{"formula": "O vacancy decorated with H and F near the interface of amorphous HfO2 on amorphous SiO2", "case": "0.3 Å into the amorphous HfO2 from interface 1", "xc": "HISS", "remark": "one site in one model; the glass itself may hold the carrier; the same calculation in HSE06 missed its lab check", "trap energy ET − EV for the 0/-2 transition, with respect to the a-HfO2 valence band [eV]": 5.43}
{"formula": "oxygen vacancy with 2 incorporated hydrogen atoms near the interface of amorphous HfO2 on amorphous Al2O3", "case": "0.1 Å into the amorphous Al2O3 from interface 1", "xc": "TASK", "remark": "one site in one model; a metastable level in HSE06; includes a wider rearrangement of the stack; the same calculation in HSE06 missed its lab check", "trap energy ET − EV for the +2/+1 transition, with respect to the a-HfO2 valence band [eV]": 4.97, "trap energy ET − EV for the +1/0 transition, with respect to the a-HfO2 valence band [eV]": 1.08}